DFT results

Crystal & Case & Functional & Remark & Result \\
\hline
wurtzite Al$_{0.67}$Sc$_{0.33}$N doped with 8.33% La on the cation sites & (0001) film at -2% biaxial strain, one quasi-random Al28Sc16La4N48 cell, single domain & DFT (LDA) & not checked against measurements & piezoelectric constant e33 2.21 C/m²; piezoelectric constant e31 -0.69 C/m²; piezoelectric constant e15 -0.65 C/m²; piezoelectric constant e31,f of a clamped film -1.88 C/m² \\
wurtzite AlN with Be on 8.33% of the cation sites and Ti on 8.33% of the cation sites & stress-free, one quasi-random Al40Be4Ti4N48 cell, single domain & DFT-r2SCAN & not checked against measurements & piezoelectric constant e33 1.69 C/m²; piezoelectric constant e31 -0.49 C/m²; piezoelectric constant e15 -0.19 C/m²; piezoelectric constant e31,f of a clamped film -1.08 C/m² \\
polar orthorhombic Hf$_{0.5}$Zr$_{0.5}$O$_2$ (space group 29) with a cation-site Ge fraction of 9.38% & stress-free, one quasi-random Zr15Hf14Ge3O64 cell, single domain, axis 1 the long one and 3 along the polarization as counted from fluorite & DFT-HSE06 & not checked against measurements; the polar phase is strongly distorted & piezoelectric constant e33 -2.51 C/m²; piezoelectric constant e31 -3.76 C/m²; piezoelectric constant e32 -1.92 C/m²; piezoelectric constant e15 -0.72 C/m²; piezoelectric constant e24 0.83 C/m² \\
wurtzite AlN co-doped with Zn (8.33% of cation sites) and Zr (8.33% of cation sites) & (0001) film at +3% biaxial strain, one quasi-random Al40Zn4Zr4N48 cell, single domain & r²SCAN+rVV10 & not checked against measurements & piezoelectric constant e33 2.53 C/m²; piezoelectric constant e31 -0.47 C/m²; piezoelectric constant e15 -0.13 C/m²; piezoelectric constant e31,f of a clamped film -1.65 C/m² \\
wurtzite GaN with Be on 25% of the cation sites and Si on 25% of the cation sites & stress-free, one quasi-random Ga24Be12Si12N48 cell, single domain & DFT-HSE06 & not checked against measurements & piezoelectric constant e33 0.53 C/m²; piezoelectric constant e31 -0.20 C/m²; piezoelectric constant e15 -0.14 C/m²; piezoelectric constant e31,f of a clamped film -0.32 C/m² \\
wurtzite AlN co-doped with Zn (8.33% of cation sites) and Hf (8.33% of cation sites) & (0001) film at -2% biaxial strain, one quasi-random Al40Zn4Hf4N48 cell, single domain & r²SCAN+rVV10 & not checked against measurements & piezoelectric constant e33 1.40 C/m²; piezoelectric constant e31 -0.78 C/m²; piezoelectric constant e15 -0.46 C/m²; piezoelectric constant e31,f of a clamped film -1.23 C/m² \\
wurtzite AlN doped with 16.7% In on the cation sites, with the dopants aligned in continuous columns along the c axis & stress-free, Al40In8N48 cell, single domain & DFT-PBEsol & not checked against measurements & piezoelectric constant e33 1.46 C/m²; piezoelectric constant e31 -0.62 C/m²; piezoelectric constant e15 -0.37 C/m²; piezoelectric constant e31,f of a clamped film -1.07 C/m² \\
wurtzite ZnO doped with 25% Ca on the cation sites & (0001) film at -1% biaxial strain, one quasi-random Zn36Ca12O48 cell, single domain & DFT (LDA) & not checked against measurements & piezoelectric constant e33 1.61 C/m²; piezoelectric constant e31 -0.67 C/m²; piezoelectric constant e15 -0.51 C/m²; piezoelectric constant e31,f of a clamped film -1.80 C/m² \\
wurtzite AlN co-doped with Zn (8.33% of cation sites) and Zr (8.33% of cation sites) & stress-free, one quasi-random Al40Zn4Zr4N48 cell, single domain & DFT-PBEsol & not checked against measurements & piezoelectric constant e33 1.86 C/m²; piezoelectric constant e31 -0.70 C/m²; piezoelectric constant e15 -0.35 C/m²; piezoelectric constant e31,f of a clamped film -1.42 C/m² \\
vacancy-compensated Sc-doped Pca2₁ HfO$_2$, Sc on 6.25% of cation sites and vacancies on 1.56% of O sites & stress-free, one quasi-random Hf30Sc2O63 cell, single domain, axis 1 the long one and 3 along the polarization as counted from fluorite & DFT (LDA) & not checked against measurements & piezoelectric constant e33 -1.32 C/m²; piezoelectric constant e31 -1.08 C/m²; piezoelectric constant e32 -1.27 C/m²; piezoelectric constant e15 -0.13 C/m²; piezoelectric constant e24 0.69 C/m² \\
wurtzite GaN co-doped with Be (12.5% of cation sites) and Ti (12.5% of cation sites) & stress-free, one quasi-random Ga36Be6Ti6N48 cell, single domain & DFT-PBEsol & not checked against measurements & piezoelectric constant e33 1.08 C/m²; piezoelectric constant e31 -0.40 C/m²; piezoelectric constant e15 -0.19 C/m²; piezoelectric constant e31,f of a clamped film -0.77 C/m² \\
wurtzite GaN doped with 25% B on the cation sites & stress-free, one quasi-random Ga36B12N48 cell, single domain & DFT-PBEsol & not checked against measurements & piezoelectric constant e33 0.07 C/m²; piezoelectric constant e31 -0.43 C/m²; piezoelectric constant e15 -0.21 C/m²; piezoelectric constant e31,f of a clamped film -0.45 C/m² \\
polar orthorhombic (Pca21) HfO2 with uncompensated vacancies on 1.56% of the O sites & (001) film at -2% biaxial strain, Hf32O63 cell, single domain, axis 1 the long one and 3 along the polarization as counted from fluorite & DFT-r2SCAN & not checked against measurements & piezoelectric constant e33 -0.79 C/m²; piezoelectric constant e31 -1.00 C/m²; piezoelectric constant e32 -1.43 C/m²; piezoelectric constant e15 -0.06 C/m²; piezoelectric constant e24 0.78 C/m² \\
wurtzite ZnO doped with 25% Cd on the cation sites & stress-free, one quasi-random Zn36Cd12O48 cell, single domain & DFT-HSE06 & not checked against measurements & piezoelectric constant e33 1.25 C/m²; piezoelectric constant e31 -0.57 C/m²; piezoelectric constant e15 -0.44 C/m²; piezoelectric constant e31,f of a clamped film -1.25 C/m² \\
wurtzite Al$_{0.75}$Sc$_{0.25}$N doped with 16.7% La on the cation sites & (0001) film at +1% biaxial strain, one quasi-random Al28Sc12La8N48 cell, single domain & r²SCAN+rVV10 & not checked against measurements & piezoelectric constant e33 2.25 C/m²; piezoelectric constant e31 -0.62 C/m²; piezoelectric constant e15 -0.49 C/m²; piezoelectric constant e31,f of a clamped film -1.88 C/m² \\
Zn-doped wurtzite GaN with 6.25% cation substitution and compensating N vacancies on 2.08% of N sites & stress-free, one quasi-random Ga45Zn3N47 cell, single domain & DFT-r2SCAN & not checked against measurements & piezoelectric constant e33 0.76 C/m²; piezoelectric constant e31 -0.39 C/m²; piezoelectric constant e15 -0.28 C/m²; piezoelectric constant e31,f of a clamped film -0.58 C/m² \\
polar Pca2₁ ZrO$_2$ with cation-site fractions of 12.5% Gd and 12.5% Nb & stress-free, one quasi-random Zr24Gd4Nb4O64 cell, single domain, axis 1 the long one and 3 along the polarization as counted from fluorite & DFT-r2SCAN & not checked against measurements & piezoelectric constant e33 -2.72 C/m²; piezoelectric constant e31 -3.63 C/m²; piezoelectric constant e32 -2.90 C/m²; piezoelectric constant e15 -0.47 C/m²; piezoelectric constant e24 0.84 C/m² \\
vacancy-compensated Sr-doped Pca2₁ HfO$_2$, Sr on 3.12% of cation sites and vacancies on 1.56% of O sites & (001) film at +3% biaxial strain, one quasi-random Hf31SrO63 cell, single domain, axis 1 the long one and 3 along the polarization as counted from fluorite & DFT-PBEsol & not checked against measurements & piezoelectric constant e33 -2.83 C/m²; piezoelectric constant e31 -4.87 C/m²; piezoelectric constant e32 -2.77 C/m²; piezoelectric constant e15 -0.89 C/m²; piezoelectric constant e24 0.18 C/m² \\
polar orthorhombic Pca21 phase of ZrO$_2$ in which yttrium replaces 6.25% of the cations, filling consecutive cation planes normal to c one at a time, and 1.56% of the oxygen atoms are removed for charge balance & stress-free, Zr30Y2O63 cell, single domain, axis 1 the long one and 3 along the polarization as counted from fluorite & DFT-HSE06 & not checked against measurements & piezoelectric constant e33 -0.55 C/m²; piezoelectric constant e31 -0.99 C/m²; piezoelectric constant e32 -1.56 C/m²; piezoelectric constant e15 -0.14 C/m²; piezoelectric constant e24 0.89 C/m² \\
polar orthorhombic (Pca21) HfO2 with Sc on 12.5% of the cation sites and compensating vacancies on 3.12% of the O sites & (111) film at 0% biaxial strain, one quasi-random Hf28Sc4O62 cell, single domain, axis 1 the long one and 3 along the polarization as counted from fluorite & r²SCAN+rVV10 & not checked against measurements & piezoelectric constant e33 -0.87 C/m²; piezoelectric constant e31 -0.83 C/m²; piezoelectric constant e32 -0.97 C/m²; piezoelectric constant e15 -0.05 C/m²; piezoelectric constant e24 0.61 C/m² \\
wurtzite ZnO doped with 41.7% Cd on the cation sites & stress-free, one quasi-random Zn28Cd20O48 cell, single domain & DFT-r2SCAN & not checked against measurements; the gap is narrow, which makes responses unsure & piezoelectric constant e33 1.42 C/m²; piezoelectric constant e31 -0.64 C/m²; piezoelectric constant e15 -0.53 C/m²; piezoelectric constant e31,f of a clamped film -1.53 C/m² \\
wurtzite Al$_{0.75}$Sc$_{0.25}$N doped with 2.08% Y on the cation sites & stress-free, one quasi-random Al35Sc12YN48 cell, single domain & r²SCAN+rVV10 & not checked against measurements & piezoelectric constant e33 2.23 C/m²; piezoelectric constant e31 -0.71 C/m²; piezoelectric constant e15 -0.30 C/m²; piezoelectric constant e31,f of a clamped film -1.89 C/m² \\
polar orthorhombic (Pca21) HfO2 with Ce on 6.25% of the cation sites, with the dopants filling adjacent cation planes in turn, normal to the polar phase's c axis & stress-free, Hf30Ce2O64 cell, single domain, axis 1 the long one and 3 along the polarization as counted from fluorite & DFT-HSE06 & not checked against measurements & piezoelectric constant e33 -1.38 C/m²; piezoelectric constant e31 -1.88 C/m²; piezoelectric constant e32 -1.47 C/m²; piezoelectric constant e15 -0.29 C/m²; piezoelectric constant e24 0.54 C/m² \\
vacancy-compensated Gd-doped Pca2₁ ZrO$_2$, Gd on 6.25% of cation sites and vacancies on 1.56% of O sites & (111) film at -1% biaxial strain, one quasi-random Zr30Gd2O63 cell, single domain, axis 1 the long one and 3 along the polarization as counted from fluorite & DFT-PBEsol & not checked against measurements; functionals disagree widely & piezoelectric constant e33 -1.23 C/m² \\
wurtzite ZnO doped with 4.17% Mg on the cation sites & stress-free, one quasi-random Zn46Mg2O48 cell, single domain & DFT-r2SCAN & not checked against measurements & piezoelectric constant e33 1.27 C/m²; piezoelectric constant e31 -0.64 C/m²; piezoelectric constant e15 -0.49 C/m²; piezoelectric constant e31,f of a clamped film -1.29 C/m² \\
wurtzite AlN co-doped with Zn (25% of cation sites) and Zr (25% of cation sites) & stress-free, one quasi-random Al24Zn12Zr12N48 cell, single domain & DFT-PBEsol & not checked against measurements & piezoelectric constant e33 2.88 C/m²; piezoelectric constant e31 -0.60 C/m²; piezoelectric constant e15 -0.31 C/m²; piezoelectric constant e31,f of a clamped film -2.46 C/m² \\
wurtzite GaN co-doped with Ca (8.33% of cation sites) and Hf (8.33% of cation sites) & (0001) film at +2% biaxial strain, one quasi-random Ga40Ca4Hf4N48 cell, single domain & DFT-r2SCAN & not checked against measurements & piezoelectric constant e33 1.43 C/m²; piezoelectric constant e31 -0.26 C/m²; piezoelectric constant e15 -0.17 C/m²; piezoelectric constant e31,f of a clamped film -0.79 C/m² \\
wurtzite AlN co-doped with Zn (6.25% of cation sites) and W (2.08% of cation sites) & stress-free, one quasi-random Al44Zn3WN48 cell, single domain & DFT-r2SCAN & not checked against measurements & piezoelectric constant e33 1.48 C/m²; piezoelectric constant e31 -0.57 C/m²; piezoelectric constant e15 -0.28 C/m²; piezoelectric constant e31,f of a clamped film -1.02 C/m² \\
polar Pca2₁ HfO$_2$ with cation-site fractions of 6.25% La and 6.25% Ta & (001) film at +2% biaxial strain, one quasi-random Hf28La2Ta2O64 cell, single domain, axis 1 the long one and 3 along the polarization as counted from fluorite & DFT (LDA) & not checked against measurements & piezoelectric constant e33 -2.20 C/m²; piezoelectric constant e31 -2.61 C/m²; piezoelectric constant e32 -1.71 C/m²; piezoelectric constant e15 -0.48 C/m²; piezoelectric constant e24 0.53 C/m² \\
wurtzite AlN with Ca on 4.17% of the cation sites and V on 2.08% of the cation sites & stress-free, one quasi-random Al45Ca2VN48 cell, single domain & r²SCAN+rVV10 & not checked against measurements & piezoelectric constant e33 1.54 C/m²; piezoelectric constant e31 -0.58 C/m²; piezoelectric constant e15 -0.31 C/m²; piezoelectric constant e31,f of a clamped film -1.08 C/m² \\
vacancy-compensated Ca-doped Pca2₁ HfO$_2$, Ca on 3.12% of cation sites and vacancies on 1.56% of O sites & (001) film at -3% biaxial strain, one quasi-random Hf31CaO63 cell, single domain, axis 1 the long one and 3 along the polarization as counted from fluorite & DFT-r2SCAN & not checked against measurements; functionals disagree widely & piezoelectric constant e33 -0.27 C/m² \\
polar orthorhombic (Pca21) ZrO2 with Si on 6.25% of the cation sites & (111) film at +1% biaxial strain, one quasi-random Zr30Si2O64 cell, single domain, axis 1 the long one and 3 along the polarization as counted from fluorite & DFT (LDA) & not checked against measurements & piezoelectric constant e33 -1.74 C/m²; piezoelectric constant e31 -1.59 C/m²; piezoelectric constant e32 -1.95 C/m²; piezoelectric constant e15 -0.22 C/m²; piezoelectric constant e24 1.02 C/m² \\